With r²SCAN+rVV10, we obtain for substitutional silver on the iridium site in CrIrTi2 (No. 123) (1 in 8) (remark: doubtful: the cells may be in different spin or electronic states, so their differences needn't come from the stated change) a N(E) within ~0.4 eV of EF of 0.674 states/eV per atom and a cell spin magnetic moment of 6.485 μB.